Calculated properties

Q: What does MACE-MPA-0 (machine-learned potential) give for In2Ga2SeTe3 (Pmm2)?
A: The volume is 27.4 Å³/atom.